Computed values

PBEsol gives the coincidence interface of tetragonal MoSi2(110) with Ti-terminated TiN(111) (4:9 supercell match, relative rotation 0.1°, with the strain (0.9% and 0.6%) applied to TiN) (remark: not checked against measurements; an idealized interface) a work of cleaving inside the MoSi2, leaving its interfacial layer attached of 4.34 J/m².